[WC] monoclinic Zn2SrRb2SeS3 [Cm] (remark: doubtful: it includes the strain energy of another functional's geometry): E_mix (ref. Rb2SrZn2S4 and Rb2SrZn2Se4, both C2/m) = -2.585 meV per atom